C (Fd-3m), interstitial Al, charge -1
functional: r2SCAN meta-GGA
distance between Al and its 5th closest C neighbour: 1.91 Å
k_stretch(Al–C) for the 5th nearest C: 13.3 eV/Å²